First-principles data

At the r2SCAN level, ordered Ir3Te0.5S1.5 (R3, No. 146) (remark: doubtful: the cell and its end members may not have kept one structure) shows a formation energy referenced to the R32 phases of Ir3Te2 and Ir3S2 of 28.07 meV atom⁻¹.